DFT results

Formula  Case  Functional  Remark  Result
amorphous In-Ga oxide (In:Ga = 1:5)  O atom (bonded to 1 In and 2 Ga; 3.74 Å from the defect) at an O vacancy (charge 0; the missing O was bonded to 3 Ga; nearest metals Ga at 1.5 Å, Ga at 1.5 Å, Ga at 3.4 Å, Ga at 3.7 Å and Ga at 3.7 Å)  HSE06 on r2SCAN geometries  such values missed their lab check; a learned potential made the glass; includes a lasting rearrangement of the glass; the sign means little, as η is near 1  nuclear quadrupole coupling constant C_Q of ¹⁷O 4.34 MHz
indium zinc oxide (amorphous, 2 In per 1 Zn)  O atom (bonded to 2 In and 1 Zn; to 3 In and 1 Zn without the defect; 1.90 Å from the defect) at an O vacancy holding one H (charge +1; as H on metal; the missing O was bonded to 3 In and 1 Zn; nearest metals In at 2.3 Å, In at 2.4 Å, In at 2.4 Å, Zn at 2.7 Å and In at 2.9 Å)  LAK on r2SCAN geometries  such values missed their lab check; a learned potential made the glass; the structure isn't a minimum in HSE06; includes a lasting rearrangement of the glass  nuclear quadrupole coupling constant C_Q of ¹⁷O 5.05 MHz
a-In–Ga–Zn–O with cation ratio In:Ga:Zn = 2:1:3  O atom (bonded to 2 In and 2 Zn at 1.88 to 2.22 Å), defect-free, melt-quenched sample 3  r²SCAN  such values missed their lab check; a learned potential made the glass  nuclear quadrupole coupling constant C_Q of ¹⁷O 3.25 MHz; EFG tensor asymmetry 0.41
indium zinc oxide (amorphous, 5 In per 1 Zn)  O atom (bonded to 2 In and 2 Zn; 3.72 Å from the defect) at an O vacancy holding two H (charge +2; as one H on metal and a hydroxyl; the missing O was bonded to 3 In; nearest metals In at 2.0 Å, In at 2.1 Å, In at 2.3 Å, Zn at 3.4 Å and In at 3.6 Å)  r²SCAN  such values missed their lab check; a learned potential made the glass  nuclear quadrupole coupling constant C_Q of ¹⁷O -1.60 MHz; EFG tensor asymmetry 0.33
amorphous Ga2O3  O atom (bonded to 3 Ga; 3.22 Å from the defect) at an O vacancy (charge +2; the missing O was bonded to 3 Ga; nearest metals Ga at 1.9 Å, Ga at 2.2 Å, Ga at 2.9 Å, Ga at 3.0 Å and Ga at 3.2 Å)  LAK on r2SCAN geometries  such values missed their lab check; a learned potential made the glass; includes a lasting rearrangement of the glass  nuclear quadrupole coupling constant C_Q of ¹⁷O 5.80 MHz
amorphous Ga-Zn oxide (Ga:Zn = 5:1)  O atom (bonded to 3 Ga; 2.68 Å from the defect) at interstitial H (charge +1; as a hydroxyl; nearest metals Ga at 2.4 Å, Zn at 2.5 Å, Zn at 2.5 Å, Ga at 2.6 Å and Ga at 2.8 Å)  HSE06 on r2SCAN geometries  such values missed their lab check; a learned potential made the glass  nuclear quadrupole coupling constant C_Q of ¹⁷O 5.91 MHz
amorphous InGaZnO4 of low density (5.24 g/cm³)  O atom (bonded to 2 Ga and 1 Zn; 2.87 Å from the defect) at an O vacancy with one H 2.5 Å away (charge -1; as H on metal; the missing O was bonded to 2 In and 2 Zn; the metals nearest to the vacant site are In at 1.7 Å, Zn at 1.8 Å, In at 2.1 Å, Zn at 2.3 Å and Ga at 3.4 Å)  r²SCAN  such values missed their lab check; a learned potential made the glass; it may ionize in a larger cell; metals trap two of the electrons, and in HSE06 such forms are almost never as stable as charge +1  nuclear quadrupole coupling constant C_Q of ¹⁷O 4.98 MHz; EFG tensor asymmetry 0.40
amorphous In2O3  O atom (bonded to 4 In; 3.77 Å from the defect) at an O vacancy (charge +2; the missing O was bonded to 3 In; nearest metals In at 2.1 Å, In at 2.2 Å, In at 2.4 Å, In at 2.8 Å and In at 3.3 Å)  r²SCAN  such values missed their lab check; a learned potential made the glass  nuclear quadrupole coupling constant C_Q of ¹⁷O -1.36 MHz; EFG tensor asymmetry 0.78
amorphous In-Ga-Zn oxide (In:Ga:Zn = 3:1:1)  O atom (bonded to 2 In and 1 Ga; 2.64 Å from the defect) at an O vacancy with one H 2.9 Å away (charge -1; as H on metal; the missing O was bonded to 2 In, 1 Ga and 1 Zn; the metals nearest to the vacant site are Ga at 1.4 Å, In at 2.0 Å, In at 2.2 Å, Zn at 2.4 Å and Ga at 3.2 Å)  r²SCAN  such values missed their lab check; a learned potential made the glass; the structure isn't a minimum in HSE06; it may ionize in a larger cell; metals trap two of the electrons, and in HSE06 such forms are almost never as stable as charge +1  nuclear quadrupole coupling constant C_Q of ¹⁷O 4.49 MHz; EFG tensor asymmetry 0.22
indium gallium oxide (amorphous, 3 In per 1 Ga)  O atom (bonded to 3 In; 2.62 Å from the defect) at an O vacancy holding one H (charge +1; as H on metal; the missing O was bonded to 4 In; nearest metals In at 2.2 Å, In at 2.3 Å, In at 2.3 Å, In at 2.4 Å and In at 3.6 Å)  r²SCAN  such values missed their lab check; a learned potential made the glass  nuclear quadrupole coupling constant C_Q of ¹⁷O 5.27 MHz; EFG tensor asymmetry 0.38
a-In–Ga–Zn–O with cation ratio In:Ga:Zn = 5:1:3  O atom (bonded to 2 In and 2 Zn; 3.70 Å from the defect) at an O vacancy (charge +2; the missing O was bonded to 2 In and 2 Zn; nearest metals In at 2.1 Å, Zn at 2.4 Å, In at 2.5 Å, Zn at 2.7 Å and Zn at 2.9 Å)  r²SCAN  such values missed their lab check; a learned potential made the glass; includes a lasting rearrangement of the glass  nuclear quadrupole coupling constant C_Q of ¹⁷O 1.58 MHz; EFG tensor asymmetry 0.22
gallium zinc oxide (amorphous, 1 Ga per 2 Zn)  O atom (bonded to 1 Ga and 3 Zn at 1.88 to 2.07 Å), defect-free, melt-quenched sample 7  r²SCAN  such values missed their lab check; a learned potential made the glass  nuclear quadrupole coupling constant C_Q of ¹⁷O -2.45 MHz; EFG tensor asymmetry 0.74
indium zinc oxide (amorphous, 1 In per 2 Zn)  O atom (bonded to 2 In and 1 Zn; 3.64 Å from the defect) at an O vacancy holding one H (charge +1; as H on metal; the missing O was bonded to 1 In and 3 Zn; nearest metals Zn at 1.9 Å, Zn at 2.0 Å, In at 2.3 Å, Zn at 2.6 Å and Zn at 3.4 Å)  HSE06 on r2SCAN geometries  such values missed their lab check; a learned potential made the glass  nuclear quadrupole coupling constant C_Q of ¹⁷O 4.73 MHz
a-In–Ga–Zn–O with cation ratio In:Ga:Zn = 4:1:1  O atom (bonded to 1 In, 2 Ga and 1 Zn at 1.87 to 2.24 Å), defect-free, melt-quenched sample 5  HSE06 on r2SCAN geometries  such values missed their lab check; a learned potential made the glass  nuclear quadrupole coupling constant C_Q of ¹⁷O 2.99 MHz
a-In–Ga–Zn–O with cation ratio In:Ga:Zn = 1:3:6  O atom (bonded to 1 In and 3 Zn; 3.87 Å from the defect) at interstitial H (charge +1; as a hydroxyl; nearest metals Zn at 2.3 Å, Zn at 2.4 Å, Zn at 2.5 Å, Zn at 2.6 Å and In at 2.8 Å)  r²SCAN  such values missed their lab check; a learned potential made the glass; includes a lasting rearrangement of the glass; the sign means little, as η is near 1  nuclear quadrupole coupling constant C_Q of ¹⁷O 1.85 MHz; EFG tensor asymmetry 0.96
a-In–Ga–Zn–O with cation ratio In:Ga:Zn = 1:1:4  O atom (bonded to 1 In, 1 Ga and 2 Zn at 1.86 to 2.25 Å), defect-free, melt-quenched sample 5  r²SCAN  such values missed their lab check; a learned potential made the glass; the sign means little, as η is near 1  nuclear quadrupole coupling constant C_Q of ¹⁷O 1.61 MHz; EFG tensor asymmetry 0.95
indium gallium oxide (amorphous, 1 In per 2 Ga)  O atom (bonded to 3 Ga at 1.84 to 1.98 Å), defect-free, melt-quenched sample 7  r²SCAN  such values missed their lab check; a learned potential made the glass  nuclear quadrupole coupling constant C_Q of ¹⁷O 5.25 MHz; EFG tensor asymmetry 0.64
a-In–Ga–Zn–O with cation ratio In:Ga:Zn = 5:1:6  O atom (bonded to 3 In and 1 Zn; to 4 In and 1 Zn without the defect; 2.77 Å from the defect) at an O vacancy holding one H (charge -1; as H on metal; the missing O was bonded to 4 In; nearest metals In at 1.5 Å, In at 2.1 Å, In at 2.2 Å, In at 2.5 Å and Zn at 3.7 Å)  r²SCAN  such values missed their lab check; a learned potential made the glass; it may ionize in a larger cell; metals trap two of the electrons, and in HSE06 such forms are almost never as stable as charge +1  nuclear quadrupole coupling constant C_Q of ¹⁷O 2.17 MHz; EFG tensor asymmetry 0.13
a-In–Ga–Zn–O with cation ratio In:Ga:Zn = 1:4:1  O atom (bonded to 2 Ga at 1.83 to 1.88 Å), defect-free, melt-quenched sample 7  HSE06 on r2SCAN geometries  such values missed their lab check; a learned potential made the glass  nuclear quadrupole coupling constant C_Q of ¹⁷O 6.49 MHz
gallium zinc oxide (amorphous, 2 Ga per 1 Zn)  O atom (bonded to 2 Ga and 1 Zn at 1.82 to 2.05 Å), defect-free, melt-quenched sample 8  HSE06 on r2SCAN geometries  such values missed their lab check; a learned potential made the glass; the sign means little, as η is near 1  nuclear quadrupole coupling constant C_Q of ¹⁷O 5.08 MHz
indium zinc oxide (amorphous, 1 In per 5 Zn)  O atom (bonded to 1 In and 3 Zn; 3.71 Å from the defect) at interstitial H (charge +1; as a hydroxyl; nearest metals Zn at 2.2 Å, Zn at 2.4 Å, Zn at 2.4 Å, Zn at 2.7 Å and In at 2.7 Å)  LAK on r2SCAN geometries  such values missed their lab check; a learned potential made the glass; includes a lasting rearrangement of the glass  nuclear quadrupole coupling constant C_Q of ¹⁷O 2.37 MHz
indium zinc oxide (amorphous, 1 In per 1 Zn)  O atom (bonded to 2 In and 2 Zn; to 2 In and 3 Zn without the defect; 3.80 Å from the defect) at interstitial H (charge -1; as H on metal; nearest metals Zn at 1.7 Å, In at 1.9 Å, Zn at 2.9 Å, Zn at 3.3 Å and Zn at 3.4 Å)  HSE06 on r2SCAN geometries  such values missed their lab check; a learned potential made the glass; usually not the lowest form at this charge; includes a lasting rearrangement of the glass  nuclear quadrupole coupling constant C_Q of ¹⁷O 1.95 MHz
gallium zinc oxide (amorphous, 1 Ga per 1 Zn)  O atom (bonded to 1 Ga and 2 Zn; 3.00 Å from the defect) at interstitial H (charge +1; as a hydroxyl; nearest metals Zn at 2.2 Å, Zn at 2.5 Å, Ga at 2.7 Å, Zn at 2.7 Å and Ga at 2.8 Å)  HSE06 on r2SCAN geometries  such values missed their lab check; a learned potential made the glass; includes a lasting rearrangement of the glass  nuclear quadrupole coupling constant C_Q of ¹⁷O 4.94 MHz
gallium zinc oxide (amorphous, 1 Ga per 5 Zn)  O atom (bonded to 4 Zn; to 5 Zn without the defect; 3.63 Å from the defect) at interstitial H (charge -1; as a hydroxyl; nearest metals Zn at 2.3 Å, Zn at 2.3 Å, Ga at 2.4 Å, Zn at 2.4 Å and Zn at 2.6 Å)  r²SCAN  such values missed their lab check; a learned potential made the glass; it may ionize in a larger cell; metals trap two of the electrons, and in HSE06 such forms are almost never as stable as charge +1  nuclear quadrupole coupling constant C_Q of ¹⁷O -2.54 MHz; EFG tensor asymmetry 0.82